Calculated properties

Formula & Symmetry & System & Theory & Remark & Result & lab value \\
\hline
YAlO3 & R-3c & +1% biaxial strain in the (0001) plane & DFT-PBE & - & (0001) out-of-plane strain -0.464 % & - \\
Nb3Ga & Pm-3n & on the lattice of V3Ga & DFT-PBE & - & density of states within about 0.2 eV of the Fermi energy 1.010 states/eV per atom & - \\
BaSrTiZrO$_{6}$ & F$\bar{4}$3m, #216 & - & MACE-MPA-0 (machine-learned potential) & - & formation enthalpy -3.31 eV atom⁻¹ & - \\
TiSi$_{2}$O$_{6}$ & C222, #21 & applied [001]–[100] shear of +3% & DFT (LDA) & - & E(ε) − E(0) -0.277 meV/atom; shear component of the stress tensor 0.033 GPa & - \\
Hf4MoN5 & R-3m & - & SCAN & - & density of states within about 0.2 eV of the Fermi energy 0.381 states/eV per atom & - \\
Zr2AgC & P63/mmc & on the lattice of Zr2InC & DFT-PBEsol & - & density of states within about 0.2 eV of the Fermi energy 0.864 states/eV per atom & - \\
Pb$_{5}$CdTe$_{6}$ & C2/m, #12 & - & HSEsol & - & theoretical electronic band gap 1.01 eV & - \\
CdI2-type SnSe$_{2}$ & - & applied [1$\bar{1}$00]–[0001] shear of +5.4% & TASK & - & hole effective mass (harmonic mean over directions) 0.980 m_e & - \\
HfZrO4 & R-3m & - & SevenNet-l3i5 (machine-learned potential) & - & formation enthalpy -3.37 eV atom⁻¹ & - \\
Co$_{4}$AgCu$_{3}$ & I4/mmm, #139 & +1.6% [001] uniaxial strain & SevenNet-l3i5 (machine-learned potential) & - & volume 12.3 Å³ per atom & - \\
TaSiGe & F222, #22 & - & DFT-PBEsol & - & volume 15.2 Å³ per atom & - \\
AlInSb2 & P-4m2 & +0.75% uniaxial strain along [001] & DFT (LDA) & - & lowest optical-branch frequency at the BZ center (negative for an imaginary mode) 48.09 cm⁻¹ & - \\
YNb & Pm$\bar{3}$m, #221 & - & LAK & - & volume 25.2 Å³ per atom & - \\
ordered Si$_{0.875}$Ge$_{0.125}$ & P$\bar{4}$3m, #215 & using the SnSi$_{7}$ cell parameters & revPBE & - & theoretical minimum direct energy gap 0.581 eV & - \\
CaFeSi2O6 & C2/c & +2% biaxial strain in the (100) plane, other dimensions held & DFT-PBEsol & - & magnetic moment 0.40 μB per atom & - \\
3C-SiC & F-43m & - & optB88-vdW & doubtful: it includes the strain energy of another functional's geometry & formation enthalpy -0.27 eV atom⁻¹ & formation enthalpy -65.3 kJ/mol, or -0.338 eV/atom (cubic, beta, 298.15 K) \\